Computed values

## Au3Sn2Cu2Al2 in P3m1
SevenNet-0 (machine-learned potential) results
elastic constant C11: 98.54 GPa
elastic constant C12: 81.67 GPa
elastic constant C13: 50.93 GPa
elastic constant C33: 76.17 GPa
elastic constant C44: 4.11 GPa

## ordered Ga0.8Al0.2P0.4As0.6 in I-4m2
GFN1-xTB (tight binding) results
remark: without LO-TO splitting
ω_max(Γ): 352 cm⁻¹